LaRh4Se8 (space group R-3m)
functional: r2SCAN
maximum ρλ over the transport axes: 67.3 ×10⁻¹⁶ Ω m²